Task: estimate the HISS result for the (100) facet of orthorhombic Pd3Ta in Pmmn, No. 59 (6.8 Å slab).
Answer: density of states within about 0.2 eV of the Fermi energy 0.291 states/eV per atom

Q: What does GW (G₀W₀@r2SCAN) give for monoclinic GaIn3TeSe2S in P2/m, No. 10?
A: The calculated energy gap is 1.38 eV.

Q: What does DFT-r2SCAN give for BaOsCoO6 in P312?
A: The largest local spin magnetic moment μ_spin is 0.532 μB.

Q: What does DFT-PBEsol give for CaEuFe4Si4 in Cmmm?
A: The mixing energy relative to CaFe2Si2 and EuFe2Si2 in the I4/mmm structure is 4.501 meV per atom, the Poisson's ratio (Voigt–Reuss–Hill average) is 0.292, the polycrystalline P-wave velocity is 5.829 km s⁻¹, the polycrystalline shear wave velocity is 3.159 km s⁻¹ and the Debye temperature derived from elastic moduli is 425.9 K.

Task: estimate the BEEF-vdW result for the (001) facet of monoclinic NiFeSe4 in P21/c, No. 14 (11.5 Å slab) (remark: doubtful).
Answer: work function Φ 4.97 eV

Q: What does DFT-HSE06 give for the (100) surface of KScRu2O6 in Imm2 (5.6 Å film)?
A: The largest local spin magnetic moment μ_spin is 1.145 μB.

Q: What does DFT-HSE06 give for the (001) surface of Ti2Ge in I4/mmm (14.3 Å film)?
A: The calculated energy gap is 0.00 eV.

Q: What does DFT-r2SCAN give for a neutral boron interstitial defect (B_i) in orthorhombic Al3Ta5 in Fmmm, No. 69 (supercell size: 32 atoms)?
A: The max. displacement of host atoms is 0.310 Å.